DFT results

An O atom (bonded to 3 In and 1 Ga at 1.83 to 2.60 Å) (the lower in coupling of 2 such) in amorphous indium-gallium oxide (2:1 In:Ga) (quenched sample no. 2, free of defects) was studied in HSE06 on r2SCAN geometries (remark: such values missed their lab check; a learned potential made the glass), where its ¹⁷O quadrupolar coupling constant C_Q equals -4.08 MHz.